Calculated properties

With HSE06 + spin-orbit coupling, we obtain for the Ge/Si0.25Ge0.75 interface on a (001) Si substrate a band offset CBM(Si0.25Ge0.75) − CBM(Ge) of -0.117 eV, a band offset VBM(Ge) − VBM(Si0.25Ge0.75) of 0.270 eV, a calculated band gap E_g of Ge of 0.455 eV and a calculated band gap E_g of Si0.25Ge0.75 of 0.608 eV. Calculations on the KTa0.75Nb0.25O3/PbHfO3 interface on a (001) KTa0.75Nb0.25O3 substrate with a dielectric-dependent hybrid + spin-orbit coupling (remark: this method failed a lab check: barrier for electrons) yield a band offset CBM(PbHfO3) − CBM(KTa0.75Nb0.25O3) of 0.417 eV.